{"compound": "gaseous Mo(PF3)", "system": "name: (trifluorophosphine)molybdenum", "method": "ωB97X-D3(BJ)", "remark": "a ground state's spin is unsure", "Mo-P distance [Å]": 2.239}